Calculated properties

Crystal & Case & Functional & Remark & Electronic reaction energy [eV] & Reaction free energy with each gas at 1 bar (200 °C) [eV] & Reaction free energy with each gas at 1 bar (300 °C) [eV] & Reaction free energy with each gas at 1 bar (400 °C) [eV] \\
\hline
reaction WH2Cp2(g) + 2 NH3(g) → W(s) + 4 C2H4(g) + 2 HCN(g) & - & rev-vdW-DF2 & this method missed its lab check, putting depositions too far uphill & 3.67 & 0.85 & 0.30 & -0.24 \\
the reaction Cu(acac)2(g) + SiH4(g) → Cu(s) + SiH3OC(CH3)(CHC(CH3)(O))(g) + CH3CHCH2(g) + 1/2 C2H4(g) + CO2(g) & acac: acetylacetonate & RPBE//rev-vdW-DF2 & this method missed its lab check, putting depositions too far uphill & -0.94 & -2.13 & -2.38 & -2.62 \\
the reaction Ti(N(CH3)2)3Cp(g) + 2 SiH4(g) → TiSi2(s) + CpH(g) + 3 CH3NCH2(g) + 5 H2(g) & - & rev-vdW-DF2 & this method missed its lab check, putting depositions too far uphill & 3.88 & -0.57 & -1.37 & -2.18 \\
reaction Ru(acac)3(g) + 2 Al(CH3)3(g) → RuAl(s) + Al(acac)(CH3)2(g) + 5/2 CHCCCH(g) + 4 CO(g) + 21/2 H2(g) & acac: acetylacetonate & RPBE//rev-vdW-DF2 & this method missed its lab check, putting depositions too far uphill & 13.75 & 1.72 & -0.28 & -2.30 \\